CoSi (P213), B20 structure, (001)[010] shear, other stresses relaxed
functional: r2SCAN
distance between the Co-Co neighbours that the load stretches most (at 0% shear strain): 2.695 Å
distance between the Co-Co neighbours that the load stretches most (at 1.4% shear strain): 2.714 Å
distance between the Co-Co neighbours that the load stretches most (at 3.5% shear strain): 2.746 Å
distance between the Co-Co neighbours that the load stretches most (at 7% shear strain): 2.805 Å
distance between the Co-Co neighbours that the load stretches most (at 10.5% shear strain): 2.875 Å
distance between the Co-Co neighbours that the load stretches most (at 14% shear strain): 2.960 Å

Co (Fm-3m), stretched along [100], otherwise unconstrained
functional: PBEsol
remark: past the first instability in PBEsol
distance between the Co-Co neighbours that the load stretches most (at 30% tensile strain): 2.784 Å
distance between the Co-Co neighbours that the load stretches most (at 32.5% tensile strain): 2.816 Å
distance between the Co-Co neighbours that the load stretches most (at 35% tensile strain): 2.849 Å
distance between the Co-Co neighbours that the load stretches most (at 37.5% tensile strain): 2.883 Å
distance between the Co-Co neighbours that the load stretches most (at 40% tensile strain): 2.917 Å
distance between the Co-Co neighbours that the load stretches most (at 42.5% tensile strain): 2.951 Å